Computed values

Fe3Ni3C2 in C2, #5, -1.5% uniaxial strain along [001]; PBE; total magnetic moment per atom 0.82 μ_B/atom
Fe3Co2 in I4/mmm, #139, +0.75% biaxial strain in the (001) plane; PBE; total magnetic moment per atom 2.31 μ_B/atom
AlInPAs in R3m, #160; PBE; theoretical band gap 1.04 eV
PtNi4Cu5 in P4/mmm, #123; PBEsol (remark: without LO-TO splitting); maximum zone-center phonon frequency (no LO-TO splitting) 274 cm⁻¹